{"formula": "TaTeSe", "case": "atomically thin sheet", "xc": "DFT (PBEsol)", "WF [eV]": 5.0}
{"formula": "tetragonal TiAl₂PbO₆", "sg": "#121", "xc": "DFT (PBEsol)", "cell volume per atom [Å3/atom]": 10}
{"formula": "rhombohedral AlFeBi₂O₆", "sg": "#146", "case": "+2.4% uniaxial strain along [1-100]", "xc": "hybrid DFT (HSE06)", "remark": "not the ground state", "magnetization M [μB/atom]": 0.5}
{"formula": "monoclinic Mn₂AgLi₃O₆", "sg": "#12", "xc": "DFT (r2SCAN)", "magnetization M [μB/atom]": 0.0}
{"formula": "cubic TiSrO₃", "sg": "#221", "case": "+2.4% biaxial strain in the (110) plane, other dimensions held", "xc": "DFT (PBEsol)", "frequency of the lowest Γ-point optical mode (negative values denote imaginary frequencies) [cm-1]": -204.0}
{"formula": "TiTa", "sg": "Cmmm", "case": "-0.8% uniaxial strain along [100]", "xc": "DFT (PBEsol)", "frequency of the lowest Γ-point optical mode (negative values denote imaginary frequencies) [cm-1]": 20.63}
{"formula": "monoclinic VTiTa₂C₄", "sg": "#12", "case": "-1.2% uniaxial strain along [010]", "xc": "optB86b-vdW", "electronic density of states near the Fermi level (within about 0.2 eV) [states/eV per atom]": 0.411}
{"formula": "GeIn3SbS7", "sg": "P3m1", "xc": "rVV10", "mass per unit volume [g/cm³]": 4.541, "mean nearest-neighbour (NN) spacing [Å]": 2.655, "length of lattice vector a [Å]": 3.905, "unit-cell parameter c [Å]": 21.14, "average distance from the In site to its 6 nearest neighbors [Å]": 2.725}